[r²SCAN] Ba3CoC3N3 [No. 176], (11-20) surface plane, top layer N, then Ba, CN and Ba: tensile surface stress averaged over directions = 0.7 N/m
[r2SCAN+rVV10 with HSE06 band edges] Bi2TeS2 [No. 160], S self-interstitial, at the allowed chemical potentials that minimize its formation energy (remark: further charges may be stable): formation energy with Fermi level in mid gap = 1.33 eV
[r²SCAN] Ti4ZrPb5O15 [No. 35], (010) surface plane, top layer half a layer of O, then PbTiO, 2 O, PbTiO, 2 O and PbZrO, from the bulk band edges: electron affinity = 3.81 eV
[r2SCAN+rVV10] SeO2 [P212121], (010) surface, ending in Se over O: outer atoms move out from slab middle (Se) = -0.08 Å
[r2SCAN+U] K2Fe(SO4)2·6H2O Tutton salt, (10-2) surface plane, top layer half a layer of H, then half a layer of H and H, from the bulk band edges: ionization potential = 4.63 eV
[r2SCAN with HSE06 band edges] Mg2Ge3O8 [C2/m], interstitial H, in the growth that favours it most (remark: further charges may be stable): formation energy with Fermi level at valence band top (charge +1) = -2.51 eV, formation energy with Fermi level at valence band top (charge -1) = 7.63 eV
[r²SCAN] YRbO2 [No. 166], (0001) surface plane, top layer half a layer of Rb, then O, from the bulk band edges (remark: The ionisation energy lies outside the usual range, so it may be wrong): ionization potential = 1.59 eV
[r2SCAN with HSE06 band edges] MgSiP2 [Pna21], O on P's site, site 4a at 0.05 0.61 0.36: unpaired electrons (charge +1) = 0.00, unpaired electrons (charge 0) = 1, unpaired electrons (charge -1) = 0.00
[r2SCAN+rVV10 with HSE06 band edges] Ca8SrAs6 [No. 148], As monovacancy (remark: further charges may be stable): zero phonon line (electron capture at charge +2) = 1.39 eV, relaxation energy (electron capture at charge +2) = 0.29 eV, mean phonon energy (electron capture at charge +2) = 22 meV, lower bound on the Huang Rhys factor (electron capture at charge +2) = 13.2, classical barrier to nonradiative capture (electron capture at charge +2) = 1.05 eV, emission peak if radiative (electron capture at charge +2) = 1.10 eV
[r2SCAN with HSE06 band edges] Ag2BaO2 [No. 141], O self-interstitial, in equilibrium with the host's decomposition products (remark: further charges may be stable): formation energy with Fermi level at valence band top (charge 0) = 1.36 eV, formation energy with Fermi level at valence band top (charge -1) = 3.03 eV, formation energy with Fermi level at valence band top (charge -2) = 4.88 eV
[r²SCAN] ζ-Mn2N, dilute limit of Si doping (remark: it replaces Mn): heat of solution at saturation = 2.31 eV, change of volume = 1.7 Å³ per solute atom
[r2SCAN+rVV10 with HSE06 band edges] Zn3Te2Se [No. 9], Te-on-Se antisite defect, at the allowed chemical potentials that minimize its formation energy: formation energy with Fermi level in mid gap = 0.03 eV